Computed values

Formula  Space group  System  Theory  Remark  Result
HfTiMoSi6  P2  neutral Si-on-Ti antisite, 36-atom cell, from the pure elements  BEEF-vdW  doubtful: it includes the strain energy of another functional's geometry  formation energy 4.37 eV
BaCaZn  -  (100)-cut slab, about 14 Å thick (on the ordered crystal's own axes), with Cd for the outermost Ca  DFT-r2SCAN  -  work function 2.65 eV
Cs2TaBr3ClI2  Fmm2  -  DFT-HSE06  -  energy of mixing from Cs2TaCl4I2 and Cs2TaBr4I2 in the I4/mmm structure -10.62 meV/atom
MgW2O6  Pmn21  N substituting for O (site 1 of 4), 1 in 24  N12  -  density of states within about 0.4 eV of the Fermi level 0.331 states/eV per atom
beta-Sr2SiO4  -  Ga atom occupying a Si lattice site, 1 in 4  DFT-r2SCAN  -  substitution energy 6.06 eV
AlSe  P63mc  sheet, 2 layers  r2SCAN+D3(BJ)  -  computed band gap 1.96 eV
GeP  R3m  sheet, 1 layer  rVV10  -  cleavage energy 0.38 J/m2
PbS2  -  (010)-cut slab, about 10 Å thick, with Sn for the outermost Pb  DFT-HSE06  -  computed band gap 0.99 eV
Sr2IrGa2 (010)  C2/m  6.5 Å film  DFT-r2SCAN  -  density of states within about 0.2 eV of the Fermi level 0.470 states/eV per atom
Ni5Si (10-10)  P-62m  14.7 Å film  DFT-r2SCAN  -  density of states within about 0.2 eV of the Fermi level 1.473 states/eV per atom
rocksalt ScSe  Fm-3m  -  r2SCAN+D3(BJ)  -  density of states within about 0.2 eV of the Fermi level 0.589 states/eV per atom; mean Fermi velocity 6.774 10⁵ m/s
Na4AgI5  R-3m  neutral I monovacancy (site 1 of 3), 30-atom cell, from the pure elements  DFT-HSE06  doubtful: it includes the strain energy of another functional's geometry  formation energy 3.71 eV
CaMg2Rh  Pnma  (010) surface, 3.9 Å film  DFT-PBEsol  -  work function 3.20 eV
LaSn2Sb  P4/mmm  Ge atom occupying a Sb lattice site, 1 in 8  DFT-HSE06  -  density of states within about 0.4 eV of the Fermi level 0.516 states/eV per atom
HfMnO4  P2/c  (010) surface, 15.4 Å film  DFT-PBEsol  not the ground state  ionization energy 6.77 eV
TaNbPt14  P4/mmm  neutral Pt vacancy (site 5 of 5), 32-atom cell  OFR2  -  density of states within about 0.4 eV of the Fermi level 0.841 states/eV per atom